{"formula": "AuBe5-type ZrNi5", "sg": "F-43m", "case": "(210) surface", "xc": "r²SCAN", "surface energy γ [J/m^2]": 2.51}
{"formula": "Ge₃Se₂S", "sg": "C2/m, #12", "xc": "r²SCAN+rVV10", "density [g/cc]": 5.37, "E_hull (compound itself excluded from the hull) [meV/atom]": 99, "cohesive energy per atom [eV atom⁻¹]": 3.61}
{"formula": "AlSi₆As", "sg": "R3m, #160", "xc": "HSE06", "theoretical min. direct gap [eV]": 0.40}
{"formula": "Be₂GeSiP₄", "sg": "I-4, #82", "xc": "r²SCAN", "cell volume per atom [Å^3/atom]": 17.1}
{"formula": "LiHgPS₄", "sg": "I-4, #82", "xc": "r²SCAN", "shear elastic modulus [GPa]": 11, "elastic modulus [GPa]": 29}
{"formula": "Sc₂Mn₃Cu₉Sb₇", "sg": "P-6, #174", "xc": "PBEsol+DMFT at 600 K with a fixed double counting, paramagnetic", "DMFT spectral gap in the paramagnetic state [eV]": 0.0, "largest equal-time local moment ⟨m_z²⟩^(1/2) from dynamical mean-field theory (DMFT) [Bohr magnetons]": 3.84, "max. long-lived local moment mz (DMFT, PM phase) [Bohr magnetons]": 3.75}
{"formula": "Ba₂CaI₆", "sg": "P2₁/c, #14", "xc": "r²SCAN+rVV10", "magnetic moment [μB/atom]": 0.00}
{"formula": "V3P", "sg": "P42/n", "xc": "r²SCAN", "density [g/cc]": 5.99, "E_hull (compound itself excluded from the hull) [meV/atom]": -82, "cohesive energy per atom [eV atom⁻¹]": 5.09, "electronic density of states at the Fermi level N(EF) [per eV per atom]": 0.64}
{"formula": "LiCr(CO₃)₂", "sg": "R-3, #148", "xc": "r²SCAN", "remark": "the magnetic order is undecided", "maximum local magnetic moment [Bohr magnetons]": 2.46, "magnetic polarization J [T]": 0.39, "FM stabilisation energy against the most favourable competing order [meV per magnetic atom]": 0.0}
{"formula": "(10-10)-oriented SrCu₆As₄ surface", "sg": "P-6m2, #187", "xc": "r²SCAN", "surface energy γ [J/m^2]": 0.50}
{"formula": "As₂Se₂S", "sg": "C2/m, #12", "xc": "rev-vdW-DF2", "density [g/cc]": 4.91, "E_hull (compound itself excluded from the hull) [meV/atom]": 19}
{"formula": "(100)-oriented Al₄C₂SeS surface", "sg": "I-4, #82", "xc": "r²SCAN", "surface energy γ [J/m^2]": 1.87}
{"formula": "Hg₃AsBr₃", "sg": "Pnma, #62", "xc": "r²SCAN+rVV10", "ΔEf [eV atom⁻¹]": -0.41}
{"formula": "PbY₂F₈", "sg": "C2/m, #12", "xc": "r²SCAN", "magnetic moment [μB/atom]": 0.00}
{"formula": "Sc₂ZrCo", "sg": "Pnma, #62", "xc": "r²SCAN", "density [g/cc]": 4.94, "E_hull (compound itself excluded from the hull) [meV/atom]": 49, "cohesive energy per atom [eV atom⁻¹]": 4.74, "electronic density of states at the Fermi level N(EF) [per eV per atom]": 1.02}
{"formula": "Ga₂SnTe", "sg": "I-42d, #122", "xc": "r²SCAN", "shear elastic modulus [GPa]": 26, "elastic modulus [GPa]": 66}